Calculated properties

Formula	Symmetry	Case	Method	Remark	Result
Zr2TiN3	C2/m	uniaxially strained by -0.8% along [010]	DFT-PBE	-	density of states within about 0.4 eV of the Fermi energy 0.374 states/eV per atom; energy relative to the unstrained structure 0.826 meV/atom; uniaxial tensile stress (negative in compression) -2.877 GPa
MgIr6Ga6	P6/mmm	at 16 GPa	DFT-PBEsol	-	density of states within about 0.4 eV of the Fermi energy 0.582 states/eV per atom
PtNi6	C2/m	AFM, alternating (010) planes	DFT (LDA)	doubtful	density of states within about 0.4 eV of the Fermi energy 1.913 states/eV per atom
PbSi2Ge3	I-4m2	chemically ordered, I-4m2	DFT-PBE	-	density of states within about 0.4 eV of the Fermi energy 0.134 states/eV per atom
SnCdO2	P4mm	-	DFT (r2SCAN)	doubtful: the average over energy may be far from the value at the Fermi level itself, and can even change the other way	density of states within about 0.4 eV of the Fermi energy 0.283 states/eV per atom
Co3Ag	I4/mmm	ISPIN = 1	LAK	-	density of states within about 0.4 eV of the Fermi energy 1.885 states/eV per atom
LiAg2Al	Pm-3m	-	DFT-PBE	doubtful	density of states within about 0.4 eV of the Fermi energy 0.305 states/eV per atom; ΔE relative to the Fm-3m configuration 60.98 meV/atom
WMn	P4/mmm	-	DFT (r2SCAN)	-	density of states within about 0.4 eV of the Fermi energy 1.030 states/eV per atom; highest spin magnetic moment among all atomic sites 1.375 Bohr magnetons
RuCo2PtSi8	R3m	-	LAK	-	density of states within about 0.4 eV of the Fermi energy 0.318 states/eV per atom
NbSSe	P3m1	-	PBE+D3(BJ)	doubtful	density of states within about 0.4 eV of the Fermi energy 0.690 states/eV per atom
WMoN2	P-6m2	-	DFT-PBE	-	density of states within about 0.4 eV of the Fermi energy 0.385 states/eV per atom; energy difference ΔE with respect to the P3m1 arrangement having 12% dissimilar-atom pairs 0.332 meV/atom
TiNiCo2Si2	P21/c	+1.2% shear, axes [100] and [010]	DFT-PBEsol	-	density of states within about 0.4 eV of the Fermi energy 0.749 states/eV per atom; energy relative to the unstrained structure 0.514 meV/atom; shear stress τ 1.150 GPa
ReAl6	Cmcm	uniaxially strained by +0.8% along [100]	DFT-PBEsol	-	density of states within about 0.4 eV of the Fermi energy 0.245 states/eV per atom
Zr3Ta2Nb2N7	R3m	same cell size and shape as Ti3Ta2Nb2N7	DFT-PBE	-	density of states within about 0.4 eV of the Fermi energy 0.352 states/eV per atom
Cu3PS4	Pm	-	DFT-PBE	-	density of states within about 0.4 eV of the Fermi energy 0.374 states/eV per atom
iron thiogermanate (Fe2GeS4)	Fd-3m	(001) biaxial strain, ε = +1.6%	DFT-PBE	-	density of states within about 0.4 eV of the Fermi energy 0.536 states/eV per atom